DFT results

Within LC-ωPBE, Ti$_{4}$Pt$_{4}$Sn$_{3}$Si (Pmm2) is found to have a calculated E$_{g}$ of 5.5 eV.
Within r2SCAN meta-GGA, Zn$_{4}$SSe$_{3}$ (I$\bar{4}$2m) (uniaxially strained by +2% along [001], zero transverse strain) (remark: without LO-TO splitting) is found to have a highest phonon wavenumber at q = 0 (without LO–TO splitting) of 286 cm⁻¹.
Sn3Pb5O12 (P1) (+0.5% biaxial strain in the (001) plane) was studied in DFT (PBEsol) (remark: doubtful), where its relative permittivity ε$_{r}$ (electronic contribution, averaged over directions) equals 7.425 and its directionally averaged long-wavelength refractive index equals 2.725.
Within PET-OMat-S (machine-learned potential), CsCaCuSe$_{2}$ (Cmme) is found to have a volume per atom of 35 Å^3/atom.
Mg$_{2}$YAs$_{2}$ (P$\bar{3}$m1) was studied in PET-OMAD-S (machine-learned potential), where its C44 equals 47.12 GPa, its Poisson's ratio (Voigt–Reuss–Hill average) equals 0.271, its polycrystalline longitudinal sound velocity equals 5.091 km/s, its transverse wave speed c$_{T}$ in a polycrystalline solid equals 2.856 km/s and its Debye temperature from elastic constants equals 338.4 K.
BaSrCa$_{2}$O$_{2}$Te$_{2}$ (P3m1) was studied in r2SCAN meta-GGA, where its volume per atom equals 30 Å^3/atom.
GaAl$_{4}$As$_{4}$Sb (Imm2) was studied in GFN1-xTB (tight binding), where its volume per atom equals 23 Å^3/atom.
MgZnS$_{2}$ (P3m1) (external pressure of 4 GPa) was studied in DFT (PBEsol), where its frequency of the lowest Γ-point optical mode (negative values denote imaginary frequencies) equals 63.88 cm⁻¹, its lattice thermal conductivity at 300 K, averaged over x, y and z equals 13.57 W m-1 K-1, its in-plane (⊥ c) lattice thermal conductivity at 300 K equals 14.82 W m-1 K-1, its lattice thermal conductivity in the c direction at 300 K equals 11.09 W m-1 K-1 and its average lattice thermal conductivity of the isotopically pure crystal at 300 K equals 14.20 W m-1 K-1.
CdBeSe$_{2}$ (I$\bar{4}$2d) was studied in DFT (PBEsol), where its electron effective mass m* equals 0.16 m₀.
NaTlFe2Se4 (C2) was studied in DFT (PBEsol), where its frequency of the lowest Γ-point optical mode (negative values denote imaginary frequencies) equals 28.20 cm⁻¹.
LaAgPt2Zn2 (Cccm) (on the lattice of LaAgPt2Al2) was studied in DFT (PBEsol), where its N(E) within ~0.4 eV of E$_{F}$ equals 0.473 states/eV per atom.
Within DFT (PBEsol), Mg$_{2}$Zr$_{2}$Al (I4/mmm) (remark: without LO-TO splitting) is found to have a highest phonon wavenumber at q = 0 (without LO–TO splitting) of 315 cm⁻¹.